First-principles data

r2SCAN predicts that Ba3Sc4O9 (0001) in R-3, #148 (Sc-terminated, with 3 O beneath) has a depth of empty surface states below the conduction band minimum of 2.49 eV and a scalar surface stress ½ Tr f (positive if tensile) of -2.7 N/m.
r2SCAN+U gives Ba2NdMoO6 (010) in P-1, #2 (terminated by a half layer of Nd, with BaO2 beneath) (remark: The ionisation energy lies outside the usual range, so it may be wrong; 4f levels left out) a depth of empty surface states below the conduction band minimum of 0.22 eV and a scalar surface stress ½ Tr f (positive if tensile) of 0.6 N/m.
r2SCAN+rVV10 predicts that CsAl(NH2)4 (101) in P4/n, #85 (terminated by H (out of 3 H), with 2 H (out of NH2), N, N (out of NH2), 2 H (out of 3 H) and H beneath) has a depth of empty surface states below the conduction band minimum of 0.37 eV and a scalar surface stress ½ Tr f (positive if tensile) of 0.1 N/m.
r2SCAN predicts that the (001) surface of Ca3MnN3 in Cmcm (ending in Ca3MnN3 over Ca3MnN3) has a depth of empty surface states below the conduction band minimum of 0.25 eV and a scalar surface stress ½ Tr f (positive if tensile) of 1.1 N/m.